Simulation summary

* Bi2Sb4S3Te6 [Cm], sheet, 1 layer: HSE06+D3 cleaving energy 0.23 J/m2
* CoMnO4 [C2/m], 2D sheet, 2 layers: rVV10 (remark: doubtful) cleaving energy 0.48 J/m2
* C3N2H4I [C2/m], sheet, 1 layer: HSE06+D3 cleaving energy 0.22 J/m2
* ZnTeMoO6 [P21212], 2D sheet, 1 layer: HSE06+D3 cleaving energy 0.38 J/m2